Compound, Symmetry, System, Functional, Remark, Result
silicon-I, -, "substitutional C neighboring an interstitial Cl atom (C_Si–Cl_i), charge +1, C1 symmetry, local vibrational mode: the highest of 3, mainly a stretch of Si-C", PBEsol at r²SCAN's lattice, -, "harmonic vibrational frequency (64-site supercell, single k-point) 643 cm-1"
OH-terminated amorphous Al2O3 (7.2 OH nm⁻²), -, "reaction O-H* + BuCCH → O-(BuCCH·H)* (BuCCH = 1-hexyne), A = 1.11 nm², P = 10 Pa", transition-state theory on ωB97M-V//r²SCAN+rVV10, r2SCAN+rVV10 missed its lab check on sticking probabilities; includes a surface proton's move; one patch of a glass that a learned potential made; other bonds change too; the slab has a lower form, "Ea(from adsorbed state, 250 °C) in the Arrhenius rate law 1.63 eV; log10 of the rate constant from the adsorbed state in s⁻¹ at 250 °C -4.8; log10 of the reverse rate constant in s⁻¹ at 250 °C -0.7; log10 of the gross forward rate per site in s⁻¹ at 250 °C, not corrected for the reverse reaction -9.7"
monoclinic zirconium dioxide, "P21/c, monoclinic", "Rh-for-Zr substitution (Rh_Zr), total spin moment of 0 μB in the -1 charge state and 1 μB in the -2 charge state", HISS + one-dimensional multiphonon theory with HSE06 coupling, "one charge is never the lowest (negative U); such values missed their lab check badly, and real capture can be far faster", "direct nonradiative multiphonon electron capture cross section at room temperature, initial charge state -1 3.6e-17 cm²"
bare Pt(111) slab, -, "reaction Mo(NMe2)4 → C8H23MoN4* + H* (by C-H scission; Mo(NMe2)4 = tetrakis(dimethylamido)molybdenum), A = 1.07 nm², P = 10 Pa", transition-state theory on rev-vdW-DF2//r²SCAN+rVV10, this method missed its lab check on sticking probabilities; its electronic state is in doubt; with estimated vibrations, log10 of the fraction of impinging molecules that react at 250 °C 0.0
Rh, Fm-3m, Ga on Rh's site, r2SCAN, the same calculation in PBEsol missed its lab check, "relaxation volume 0.2 Å³; formation energy sensitivity to equibiaxial tensile strain in the (111) plane, ∂E_form/∂ε -5 meV/%; strain derivative of the defect formation energy under uniaxial tension along [100] -1 meV/%"
hydroxylated α-cristobalite SiO2(101) with 4.9 single silanols per nm², -, "reaction O-H* + HfI4 → O-HfI3* + HI (first ligand exchange), 1.63 nm² supercell", ωB97M-V//r²SCAN+rVV10, r2SCAN+rVV10 missed its lab check on barriers; a lower path may exist, "activation energy from the adsorbed state 0.51 eV; ETS relative to separated reactants -0.66 eV; Eb,rev from an intermediate state 0.35 eV; maximum uphill energy along the full pathway through desorption, from any state to any later one 0.70 eV"
bilayer of MoSSe (S-Mo-Se from the bottom) on MoSSe (Se-Mo-S from the bottom) in AbA AbA stacking, -, "anion positions in capital letters, lowest atomic plane first", LDA, not checked against measurements, energy relative to AbA BcB stacking 77.57 meV per unit cell; interlayer separation measured between the facing planes of atoms 3.634 Å
the reaction Al(N(CH3)2)Cl2* → Al(N(CH3)2)Cl* + Cl* on Al/Sc-terminated Al3Sc(111), -, -, optB88-vdW//rev-vdW-DF2, the same calculation in rev-vdW-DF2 missed its lab check, forward activation barrier from the adsorbed reactant 0.33 eV; apparent activation energy relative to the gas-phase reactant -1.78 eV
"m-Hf0.5Zr0.5O2 (-111) slab in vacuum (P21/c, 5 cation layers)", -, "alternating planes of hafnium and zirconium, subjected to a biaxial strain of -1.5%, pristine surfaces", r²SCAN+rVV10, not checked against measurements, ⟨dM–O⟩ for μ_2-O at the higher-E_vac surface 1.97 Å; mean atoms-in-molecules (AIM) charge per O atom bonded to 2 cations at the face whose vacuum level lies higher -1.21 e; ⟨dM–O⟩ for μ_3-O at the higher-E_vac surface 2.13 Å; mean atoms-in-molecules (AIM) charge per O atom bonded to 3 cations at the face whose vacuum level lies higher -1.33 e; ⟨dM–O⟩ for μ_4-O at the higher-E_vac surface 2.18 Å; mean atoms-in-molecules (AIM) charge per O atom bonded to 4 cations at the face whose vacuum level lies higher -1.36 e
amorphous Ga-Zn oxide (Ga:Zn = 2:1), -, hydroxyl's O at interstitial H (charge +1), HSE06 ΔSCF on r²SCAN geometries, "a learned potential made the glass; without the cell's charged background, about 0.2 eV higher per unit of positive charge; some sites include a lasting rearrangement of the glass", "mean O 1s core-level binding-energy shift over 6 sites (relative to the O mean in the defect-free film) 1.31 eV; O 1s chemical shift with respect to the average O 1s binding energy in the defect-free film, lowest of 6 sites 0.95 eV; O 1s core-level binding energy shift relative to the O average in the defect-free film (maximum over 6 sites) 1.80 eV"
forward step Co(CH3CH(CH3)NCHCNCH(CH3)CH3)* → Co* + CH3CH(CH3)NCHCNCH(CH3)CH3* on the mixed Co/Si-terminated CoSi(100) surface, -, -, rev-vdW-DF2, this method puts whole depositions too far uphill, reaction energy for separately adsorbed reactants and products 0.60 eV
amorphous indium gallium zinc oxide with an atomic ratio of In:Ga:Zn = 1:4:1, -, "O atom (bonded to 1 In and 2 Ga; 2.88 Å from the defect) at an O vacancy holding one H (charge +1; as H on metal; the missing O was bonded to 1 In and 2 Ga; nearest metals Ga at 1.9 Å, In at 2.5 Å, Ga at 2.9 Å, Ga at 2.9 Å and Ga at 3.3 Å)", r2SCAN, such values missed their lab check; a learned potential made the glass, ¹⁷O quadrupole coupling constant (C_Q) 5.16 MHz; EFG asymmetry parameter η 0.30
sinoite (disilicon dinitride oxide), -, "Ge-for-Si substitution (Ge_Si), charge state -1, total spin 1/2, approximate point group C1", HSE06, this charge is never the stable one, spin population summed over all Ge atoms 0.43 electrons; spin population summed over all N atoms 0.30 electrons; spin population summed over all O atoms 0.22 electrons; spin population summed over all Si atoms 0.05 electrons
zinc-blende SiGe, F-43m, "interstitial Ge, an ordered alloy, net spin 1 μB at charge +1 and 0 μB at charge 0, in a metastable form at charge +1", r2SCAN, one charge is never the lowest (negative U); the same atoms are lower as another defect; one charge would lose its carrier to a band; this method missed its lab check, trap level Et − Ev (+1/0) -0.02 eV; trap depth Ec − Et (+1/0) 0.79 eV
the gas-phase reaction SeMe(iPr) → SeMe + iPr, -, -, a collision-limit estimate on ωB97M-V//PBE0-D3(BJ), not checked against measurements, "upper-bound log10 k(p→∞) at 200 °C, with k in s⁻¹ -8.0; upper-bound log10 k(p→∞) at 300 °C, with k in s⁻¹ -3.3; upper-bound log10 k(p→∞) at 400 °C, with k in s⁻¹ 0.0"
gas-phase dissociation ZrCl3(SMe)⁻ → ZrCl3⁻ + SMe, -, -, ωB97M-V//ωB97X-D3(BJ), not checked against measurements; a ground state's spin is unsure, energy change on dissociation at 0 K 3.67 eV